Calculations on tetragonal SrPtGe$_{3}$ (I4mm) (keeping the SrNiGe$_{3}$ lattice) with HSE06 hybrid DFT (remark: without LO-TO splitting) yield a top optical phonon of 260 cm-1.
Calculations on tetragonal TiNb$_{2}$Cr (P4/mmm) with r2SCAN meta-GGA (remark: without LO-TO splitting) yield a top optical phonon of 252 cm-1.